First-principles data

Calculations on a surface O atom (bonded to Si, and to Si of the adsorbate; 0.1 Å above the adsorbate-free surface's top heavy atom) beside the adsorbed product of the step O-SiMe2(NMe2)* + H2O → O-SiMe2(OH)* + HNMe2 (earlier: SiMe2(NMe2)2 binds at O-H and loses NMe2 as HNMe2) on OH-terminated α-cristobalite SiO₂(101) bearing 4.9 single Si–OH groups per square nanometer (coverage = 0.61/nm2) with PBEsol ΔSCF on r²SCAN+rVV10 geometries (remark: its lab check passed, but had no case like this; the product may have lower forms) yield a core-level O 1s binding energy (from the vacuum level of the adsorbate-free surface, calibrated to one measured line) of 537.62 eV and a core-level O 1s binding-energy shift (relative to the substrate's own line) of -0.32 eV.